First-principles data

According to r²SCAN+rVV10, Mg₂BeBr₆ (No. 15) has an effective electron mass at 4° to the c direction of 0.38 m0 and an electron effective mass perpendicular to that direction of 0.36 m0.